Q: What does r2SCAN give for recoil-free γ-ray resonance absorption by tin-119 in Tm2Au2Sn (space group P42/mnm, #136)?
A: The Sn isomer shift δ (vs. CaSnO3 or SnO2) is 1.93 mm/s, the QS(Sn) is -0.33 mm/s, the EFG Vzz (Sn) is 4.01 ×10²¹ V/m² and the tin electric field gradient (EFG) asymmetry parameter is 0.00.